Calculated properties

When carbon dioxide phase III (at p = 4 GPa) is calculated with PBEsol+D3, the calculated minimum direct energy gap is 6.864 eV.
When TaSiNi12Ga2 (space group I4/mmm) is calculated with r2SCAN, the electronic DOS in a window of about ±0.4 eV centered on the Fermi energy is 0.709 states/eV per atom.
We ran r2SCAN on tetragonal bismuth titanate and found that its calculated minimum direct energy gap is 2.773 eV.
We ran r2SCAN on N-niobium(V) oxide and found that its electron band mass is 0.69 m_0. Measurements on Nb2O5 (phase not stated) find an electron mass of 3 m_e (density-of-states).